ordered BaSe₀.₅Te₀.₅ in P4/mmm, tetragonal
functional: DFT (PBEsol)
mean atomic volume: 39 Å3/atom

delafossite copper aluminum oxide in R3̄m, rhombohedral
functional: r2SCAN meta-GGA
E_form: -2.3 eV/atom

InGa2BN4 in R3m
functional: r2SCAN meta-GGA
remark: doubtful: two programs disagree under PBEsol
E_form: -0.3 eV/atom

Sr₂PdPt intermetallic in R3m, rhombohedral
functional: WC
lowest Γ-point phonon frequency excluding acoustic modes (imaginary reported as negative): 77.38 cm-1

PdNO2Cl6 in Cmmm, at 1.5 GPa
functional: HSE06+D3(BJ)
remark: without LO-TO splitting
highest optical phonon frequency at Γ: 2484 cm-1

TiVZn₄ intermetallic in F4̄3m, cubic
functional: MACE-MPA-0 (machine-learned potential)
remark: not the ground state
E_form: -0.1 eV/atom

rhodium nickel germanide (Rh₂NiGe) in P4/mmm, tetragonal
functional: MS-B86bl
density of states N(E) averaged over approximately EF ± 0.2 eV: 0.919 states/eV per atom
average vF: 2.953 10⁵ m/s

BaLuO₆Br in P312, trigonal, at a pressure of 9 GPa
functional: SevenNet-l3i5 (machine-learned potential)
mean atomic volume: 15 Å3/atom